First-principles data

- Ba3Zr2S7 (space group I4/mmm): DFT-r2SCAN calculated density 4.20 g/cc, formation energy ΔE_cp relative to the most competing phases 7 meV/atom, cohesion energy 5.37 eV per atom